Simulation summary

At the PBEsol level, MgGaAlSeS2Te (P1) (-0.8% biaxial strain in the (001) plane) shows a volume per atom of 25 Å3/atom.
At the PBEsol level, Ti2Zr2GeSi (P4mm) shows a ΔHf of -0.5 eV/atom.
At the HSE12s level, HfNi5 (Cmmm) (on the lattice of HfPd5) shows a N(E) within ~0.2 eV of EF of 0.498 states/eV per atom, a spin polarization near the Fermi level of -22.16 % and a maximum spin magnetic moment on a single atom of 1.019 μB.
At the LDA level, CsVSe3 (C2221) shows a volume per atom of 25 Å3/atom.
At the r2SCAN level, CaNiF6 (R-3) (+4.5% uniaxial strain along [1-100]) (remark: without LO-TO splitting) shows a maximum zone-center phonon frequency (no LO-TO splitting) of 643 1/cm.
At the SevenNet-0 (machine-learned potential) level, trigonal ordered Mg0.5Cd0.5Be2Te3 (P3m1) (remark: without LO-TO splitting) shows a maximum zone-center phonon frequency (no LO-TO splitting) of 461 1/cm.
At the r2SCAN level, rhombohedral ordered In0.8Al0.2P0.2Sb0.8 (R3m) (remark: without LO-TO splitting) shows a maximum zone-center phonon frequency (no LO-TO splitting) of 317 1/cm.
According to AM05, monoclinic Al3GaN3As (Pm) has a N(E) within ~0.2 eV of EF of 0.075 states/eV per atom.
At the MACE-MPA-0 (machine-learned potential) level, monoclinic ordered ZnTe0.5Se0.5 (Cm) shows a volume per atom of 31 Å3/atom.
At the AM05 level, rhombohedral MgSe2 (R-3m) (+1.2% isotropic strain within the (0001) plane) shows a lowest optical phonon frequency at Γ (imaginary shown as negative) of 82.59 1/cm.
At the HSE06 level, trigonal Al4N3As (P3m1) (at 3 GPa) (remark: without LO-TO splitting) shows a maximum zone-center phonon frequency (no LO-TO splitting) of 845 1/cm.
At the PBEsol level, Ir4Ga3Si (P4/mmm) shows a lowest optical phonon frequency at Γ (imaginary shown as negative) of 25.13 1/cm.
At the r2SCAN level, trigonal CuNiRu (P3m1) shows a ΔHf of 0.2 eV/atom.
According to HSE06, TaAu2 (P6/mmm) has a Debye temperature ΘD from the average sound velocity of 251.7 K.
At the LDA level, cubic VKCl6 (F-43m) shows a volume per atom of 25 Å3/atom.
According to rigid-ion Morse (force field), rhombohedral ordered Mg0.8Zn0.2O (R-3m) (under biaxial strain of +1.6% in the (0001) plane, other dimensions fixed) has a strain energy Es of 5.994 meV/atom and a mean in-plane stress (negative in compression) of 6.128 GPa.